Crystal	Symmetry	Case	Functional	Remark	Result
O-vacancy defect near the interface of an amorphous Al$_{2}$O$_{3}$ film on amorphous InGaZn$_{4}$O$_{7}$	-	1.3 Å into the amorphous Al2O3 from interface 2, total charge +2, reaction: H in the O vacancy + H on a nearby anion → the vacancy + H2	HISS + transition-state theory with a kT/h prefactor	one path at one site in one model; may include a change elsewhere in the stack; not checked against measurements	log10 of the zero-point-corrected reverse rate per second (at 125 °C) -1.5; log10 of the zero-point-corrected reverse rate per second (at 400 °C) 4.6
amorphous SiO$_{2}$ surface at a coverage of 4.1 OH per nm²	-	Si atom (in C2H7OSi; bonded to O and 2 C, and to O of the surface) of the adsorbed product of the step O-SiMe2(NMe2)* + H2O → O-SiMe2(OH)* + HNMe2 (earlier: SiMe2(NMe2)2 binds at O-H and loses NMe2 as HNMe2), adsorption density 0.69 nm⁻²	r²SCAN+rVV10	one small patch, and a learned potential made the glass; the surface is metastable, as it has a lower form; the product may have lower forms	bond length Si-O 1.67 Å; shortest bond length Si-C 1.84 Å; longest bond length Si-C 1.85 Å; bond length Si-O (to the surface) 1.64 Å; height above the adsorbate-free surface's top heavy atom 0.3 Å
hydroxylated α-Al$_{2}$O$_{3}$(0001) slab carrying 15.3 bridging OH groups per square nanometer of surface	-	C atom (in C4H10AlO; bonded to 3 H and Al) of the adsorbed product of the step O-H* + AlMe2(OiPr) → O-AlMe(OiPr)* + CH4, adsorption density 0.73 nm⁻²	PBEsol ΔSCF on r²SCAN+rVV10 geometries	its lab check passed, but had no case like this; the product may have lower forms	core-level C 1s binding energy (from the vacuum level of the adsorbate-free surface, calibrated to one measured line) 287.53 eV
monoclinic HfZrO$_{4}$	P2$_{1}$	carbon in an interstitial position, ordered compound, μ$_{i}$ set to the pure elements	r²SCAN with HSE06 band edges	a lower state may be missing; not checked against measurements	formation energy with Fermi level in mid gap 5.26 eV; most stable charge with Fermi level in mid gap 2 e
w-GaN:(Zn,O) with Zn substituting 2.08% of cations and O substituting 2.08% of anions	-	fully relaxed Ga$_{47}$ZnN$_{47}$O supercell, one special quasi-random structure	LDA	not checked against measurements	longitudinal sound speed along c at open circuit 8.09 km/s
gaseous Ta(NtBu)(OH)3	-	name: (tert-butylimido)trihydroxotantalum	binary-encounter-Bethe (BEB) theory on Hartree-Fock orbitals with an ωB97M-V threshold	not checked against measurements; Hartree-Fock's electronic state may differ from DFT's	total electron-impact ionization cross section at 70 eV 21.5 Å²; total electron-impact ionization cross section at 100 eV 21.4 Å²; total electron-impact ionization cross section at 200 eV 17.6 Å²; total electron-impact ionization cross section at 500 eV 10.6 Å²; total electron-impact ionization cross section at 1000 eV 6.50 Å²
the gas-phase dissociative electron attachment e⁻ + AsH2(tBu) → AsH(tBu) + H⁻	-	-	ωB97M-V//ωB97X-D3(BJ)	not checked against measurements	thermochemical threshold energy at 0 K 2.33 eV
amorphous InZnO_x (In/Zn = 1/3)	-	Zn atom (neighbours O at 1.90, 1.93 and 1.96 Å; nearest metal Zn at 2.83 Å; 2.27 Å from the defect) at an O vacancy (charge +2; the missing O was bonded to 1 In and 3 Zn; nearest metals Zn at 2.1 Å, In at 2.2 Å, Zn at 2.3 Å, Zn at 2.4 Å and In at 3.4 Å)	LAK ΔSCF on r²SCAN geometries	not checked against measurements; a learned potential made the glass; includes a lasting rearrangement of the glass; without the cell's charged background, about 0.2 eV higher per unit of positive charge	core-level Zn 2p binding-energy shift (relative to its element's mean in the defect-free film) 0.54 eV
cubic Ag	Fm-3m	freestanding 0.41-nm-thick (100)-oriented thin film, 2 ML thick	r2SCAN	not checked against measurements	excess energy over the bulk crystal (0 K) 0.544 eV/atom; excess energy per nominal surface area (0 K) 1.03 J/m²
gas-phase reaction SnH3Br → SnH2Br + H	-	-	r²SCAN-D4//PBE0-D3(BJ)	-	bond dissociation enthalpy at 298 K 295.6 kJ/mol
Ga$_{2}$O$_{3}$ (amorphous)	-	Ga atom (bonded to 4 O; 2.54 Å from the defect) at an O vacancy holding two H (charge +2; as one H on metal and a hydroxyl; the missing O was bonded to 3 Ga; nearest metals Ga at 1.8 Å, Ga at 1.9 Å, Ga at 2.4 Å, Ga at 3.1 Å and Ga at 3.5 Å)	r2SCAN	not checked against measurements; a learned potential made the glass; without the cell's charged background, about 0.2 eV higher per unit of positive charge; with the core hole its sign may differ	initial-state Ga 1s binding-energy shift (relative to its element's mean in the defect-free film) 0.61 eV; initial-state Ga 1s binding-energy shift (relative to the same atom without the defect) 0.27 eV
F-covered RuAl(110) (1.0 F/nm² on the terrace)	-	etch step *AlF2 + *F → AlF3(g) (the Al is an adatom, and takes F from the terrace), 1.00 nm^2 surface supercell	transition-state theory on RPBE//r²SCAN+rVV10	not checked against measurements; its electronic state is in doubt; r2SCAN+rVV10's magnetism here may be an artefact; the products lie above the transition state	log10 of the rate constant of crossing the barrier in s⁻¹ (25 °C) 10.0; log10 of the rate constant of crossing the barrier in s⁻¹ (250 °C) 11.2; log10 of the rate constant of crossing the barrier in s⁻¹ (600 °C) 11.9
reaction MoH2Cp2* → MoH2(Cp)* + (Cp)* on Mo(110) precovered with 11.4 H per nm²	-	cell cross-section 1.75 nm^2	r²SCAN+rVV10//rev-vdW-DF2	the same calculation in rev-vdW-DF2 missed its lab check on clean surfaces' barriers; the clean surface was searched harder than the layer; the clean surface's value is doubtful	energy of the transition state less that on the clean surface, both relative to the gas 0.98 eV
monoclinic HfO$_{2}$	-	oxygen vacancy, O site, CN = 4 (Hf), d$_{avg}$ = 2.20 Å, M = 0 μB (q = 0), 1 μB (q = -1)	r2SCAN	such energies were too low in their lab check	vertical photoionization energy (electron release from charge -1) 0.84 eV
SiH$_{4}$ adsorbed on the O-precovered (7.3 nm⁻²), Si-terminated (112) surface of tetragonal MoSi$_{2}$	-	cell cross-section 1.24 nm^2	rev-vdW-DF2	this method missed its lab check on clean surfaces; the surface itself rearranges; the layer rearranges into a lower form than its reference; the layer has a lower arrangement that the search missed; may include a further rebuilding of the surface	adsorption energy (negative if bound) -0.30 eV; change in adsorption energy from the clean surface (positive if weaker) -0.08 eV
β-SiC	-	indium substituting for silicon, charge state -1, free-carrier scattering neglected, defect concentration 1 × 10²⁰ cm⁻³	r²SCAN + T-matrix and Boltzmann transport	this method missed its lab check on dopants that give free carriers; the defect's scattering is probably a little low; may not be converged in the phonon mesh	lattice thermal conductivity at 200 K 277 W/(m K); lattice thermal conductivity at 400 K 170 W/(m K); lattice thermal conductivity at 600 K 123 W/(m K)